DFT results

* Cl-modified MgO(100) (O → 2 Cl, 0.7 per nm²), initially bare, recoil ejection of Cl from the surface, chlorine at the very top of the slab, attached through 2 Cl–Mg bonds, recoiling perpendicularly outward, 0 K, 1.41 nm² cell: r²SCAN molecular dynamics (remark: not checked against measurements; it probably comes clear as an ion, and the cost of making it neutral is counted) threshold recoil energy 5.19 eV, ratio of the threshold recoil energy to the frozen-atom removal energy 0.96
* initially bare Ge(100), with buckled dimers (p(2×2)), then modified (added F: 1.6 per nm²), recoil ejection of F from the surface, kick along the outward normal to the F atom, which has 1 F-Ge bond to the surface and is outermost, 1.28 nm² cell at 0 K: r²SCAN molecular dynamics (remark: this method missed its lab check on differences between elements' cohesive energies) threshold recoil energy 5.06 eV, ratio of the threshold recoil energy to the frozen-atom removal energy 1.05
* rearranged form of fluorinated β-Ga2O3(010), with terminal F and bridging F, recoil ejection of O from the surface, θ = 25° from the outward normal, φ random over open azimuths, O with 3 O-Ga surface bonds sitting 1.75 Å beneath the highest atom, 1.37 nm² cell, T = 0 K: r²SCAN molecular dynamics (remark: not checked against measurements) threshold recoil energy 9.77 eV, ratio of the threshold recoil energy to the frozen-atom removal energy 1.22
* pristine (111) facet of Cu2O, recoil ejection of O from the surface, T = 0 K, cell area A = 1.24 nm², outward recoil ⊥ surface, O bound to 4 substrate Cu atoms, height −1.14 Å relative to the topmost atom: r²SCAN molecular dynamics (remark: not checked against measurements) threshold recoil energy 7.26 eV, ratio of the threshold recoil energy to the frozen-atom removal energy 1.08
* initially clean Mo(110) surface with Cl at a coverage of 1.2 × 10¹⁴ cm⁻², recoil ejection of Cl from the surface, chlorine at the very top of the slab, attached through 3 Cl–Mo bonds, recoiling perpendicularly outward, 0 K, 0.84 nm² cell: r²SCAN molecular dynamics (remark: this method missed its lab check on differences between elements' cohesive energies) threshold recoil energy 4.51 eV, ratio of the threshold recoil energy to the frozen-atom removal energy 1.02
* clean Ru(10-10), recoil ejection of Ru from the surface, kick along the outward normal to the outermost Ru, 8 Ru-Ru bonds to the surface, 0.92 nm² cell at 0 K: r²SCAN molecular dynamics (remark: this method missed its lab check on differences between elements' cohesive energies; r2SCAN probably overstates the slab's magnetism) threshold recoil energy 7.97 eV, ratio of the threshold recoil energy to the frozen-atom removal energy 1.04
* Cl-terminated Si(100)-(2×1) (one Cl per dimer atom), recoil ejection of SiCl from the surface, whole-group recoil of SiCl (3 Si-Si bonds to the surface, Si depth 1.94 Å below the highest atom), polar angle 50° from the outward normal, random unblocked azimuth, 1.18 nm² cell, 0 K: r²SCAN molecular dynamics (remark: this method missed its lab check on differences between elements' cohesive energies; may be off, as the trajectory didn't conserve energy well; it passes close to another atom; the threshold for a recoil of one of its atoms alone could be quite different) threshold recoil energy (at which the Si leaves as SiCl2) 8.40 eV
* fluorinated monoclinic ZrO2(-111), with 18.0 F per nm², recoil ejection of ZrF from the surface, kick along the outward normal to the group ZrF as a whole with ligands that it shared with its neighbours, which has 3 Zr-O, 3 Zr-F and 1 F-Zr bonds to the surface and whose Zr lies 2.30 Å below the highest atom, 1.33 nm² cell at 0 K: r²SCAN molecular dynamics (remark: not checked against measurements; may be off, as the trajectory didn't conserve energy well; a weaker kick sends it skimming sideways, and might free it in the end; the threshold for a recoil of one of its atoms alone could be quite different) threshold recoil energy (at which the Zr leaves as ZrF2O) 17.0 eV
* clean W(100), recoil ejection of W from the surface, kick at 25° to the outward normal, random open azimuth, to the outermost W (tied to the surface by 9 W-W bonds), 0.80 nm² in-plane cell, 0 K: r²SCAN molecular dynamics (remark: this method missed its lab check on differences between elements' cohesive energies; r2SCAN probably overstates the slab's magnetism; the free atom's calculated spin isn't the real one's; a weaker kick sends it skimming sideways, and might free it in the end) threshold recoil energy 13.2 eV, ratio of the threshold recoil energy to the frozen-atom removal energy 1.69
* HF-modified (6.9 nm⁻²) reconstructed a-Si3N4 surface with NH2 and NH, recoil ejection of SiF2(NH2)(NH3) from the surface, kick along the outward normal to the group fragment of 1 Si, 2 F, 2 N and 5 H as a whole, which has 1 Si-N bond to the surface and whose Si lies 1.24 Å below the highest atom, 1.16 nm² cell at 0 K: r²SCAN molecular dynamics (remark: not checked against measurements; may be off, as the trajectory didn't conserve energy well; a learned potential made the glass; the threshold for a recoil of one of its atoms alone could be quite different) threshold recoil energy (at which the Si leaves as SiF2(NH2)2(NH3)) 7.77 eV
* bare Ni(111), recoil ejection of Ni from the surface, kick along the outward normal to the Ni atom, which has 9 Ni-Ni bonds to the surface and is outermost, 0.62 nm² cell at 0 K: r²SCAN molecular dynamics (remark: this method missed its lab check on differences between elements' cohesive energies) threshold recoil energy 6.20 eV, ratio of the threshold recoil energy to the frozen-atom removal energy 1.05
* Si0.5Ge0.5(100)-(2×1) with one H per dimer atom and 6.5 Cl per nm² substituted for H, recoil ejection of GeCl from the surface, GeCl pushed outward along the surface normal as a whole, 2 Ge-Ge and 1 Ge-Si bonds to the substrate, Ge 2.05 Å under the highest atom, 1.22 nm² surface cell, 0 K: r²SCAN molecular dynamics (remark: not checked against measurements; the threshold for a recoil of one of its atoms alone could be quite different) threshold recoil energy 6.81 eV, ratio of the threshold recoil energy to the frozen-atom removal energy 1.34
* bare a-InGaZnO4, recoil ejection of Ga from the surface, T = 0 K, cell area A = 1.16 nm², outward recoil ⊥ surface, Ga bound to 4 substrate O atoms, height −1.28 Å relative to the topmost atom: r²SCAN molecular dynamics (remark: not checked against measurements; it probably has to squeeze past another atom; a learned potential made the glass) threshold recoil energy 14.7 eV, ratio of the threshold recoil energy to the frozen-atom removal energy 1.23
* fluorinated bixbyite-type In2O3(111) with a bridging F density of 3.4 nm⁻², recoil ejection of O from the surface, T = 0 K, cell area A = 1.78 nm², outward recoil ⊥ surface, O bound to 4 substrate In atoms, height −1.83 Å relative to the topmost atom: r²SCAN molecular dynamics (remark: not checked against measurements) threshold recoil energy 7.97 eV, ratio of the threshold recoil energy to the frozen-atom removal energy 1.22
* GaN(10-10):F,H (F on each top Ga, H on each top N), recoil ejection of GaF from the surface, whole GaF group kicked along the outward surface normal, 3 Ga–N bonds to the surface, group's Ga atom 1.60 Å below the topmost atom, 0.99 nm² cell, 0 K: r²SCAN molecular dynamics (remark: not checked against measurements; the threshold for a recoil of one of its atoms alone could be quite different) threshold recoil energy 10.9 eV, ratio of the threshold recoil energy to the frozen-atom removal energy 1.62
* initially clean Al(111) surface with H at a coverage of 29.0 × 10¹⁴ cm⁻², recoil ejection of Al from the surface, kick along the outward normal to the Al atom, which has 6 Al-H and 1 Al-Al bonds to the surface and lies 1.93 Å below the highest atom, 0.83 nm² cell at 0 K: r²SCAN molecular dynamics (remark: this method missed its lab check on differences between elements' cohesive energies; it passes close to another atom) threshold recoil energy (at which the Al leaves as AlH3) 6.23 eV
* amorphous Si2N2O with 1.7 NH2, 3.4 OH and 3.4 NH per nm², recoil ejection of Si(OH) from the surface, kick along the outward normal to the group Si(OH) as a whole, which has 1 Si-O and 2 Si-N bonds to the surface and whose Si lies 2.26 Å below the highest atom, 1.18 nm² cell at 0 K: r²SCAN molecular dynamics (remark: not checked against measurements; a learned potential made the glass; the threshold for a recoil of one of its atoms alone could be quite different) threshold recoil energy (at which the Si leaves as fragment of 1 Si, 1 N, 2 H and 1 O) 21.0 eV
* clean Ag(100), recoil ejection of Ag from the surface, kick along the outward normal to the outermost Ag, 8 Ag-Ag bonds to the surface, 1.33 nm² cell at 0 K: r²SCAN molecular dynamics (remark: this method missed its lab check on differences between elements' cohesive energies) threshold recoil energy 3.68 eV, ratio of the threshold recoil energy to the frozen-atom removal energy 1.09
* bare C54-TiSi2(001), recoil ejection of Si from the surface, kick 25° from the outward normal at a random open azimuth to the Si atom, which has 4 Si-Ti and 3 Si-Si bonds to the surface and is outermost, 1.57 nm² cell at 0 K: r²SCAN molecular dynamics (remark: not checked against measurements; a weaker kick sends it skimming sideways, and might free it in the end) threshold recoil energy 7.74 eV, ratio of the threshold recoil energy to the frozen-atom removal energy 1.43
* initially bare α-Al2O3(0001), then modified (O replaced by 2 Cl: 2.9 per nm²), recoil ejection of AlCl from the surface, kick along the outward normal to the group fragment of 1 Al and 1 Cl as a whole, which has 2 Al-O and 2 Al-Cl bonds to the surface and whose Al lies 1.64 Å below the highest atom, 1.37 nm² cell at 0 K: r²SCAN molecular dynamics (remark: not checked against measurements; may be off, as the trajectory didn't conserve energy well; it passes close to another atom; a weaker kick sends it skimming sideways, and might free it in the end; the threshold for a recoil of one of its atoms alone could be quite different) threshold recoil energy (at which the Al leaves as AlCl3) 9.01 eV